r2SCAN+rVV10 run on bare Mo(110) surface, Mo(CO)6 adsorbed on a full inhibitor layer of acetic acid (bound by AcOH → C2H3O* + O* + ½ H2; 3.9 per nm²), less one molecule per cell,, 1.54 nm² surface unit cell finished: shortest O–Mo distance between the molecule and the surface (O in the molecule, Mo in the surface) = 3.15 Å, precursor Mo height above the top non-hydrogen atom of the undisturbed layer = 2.1 Å, Bader net charge of the adsorbate = -0.06 e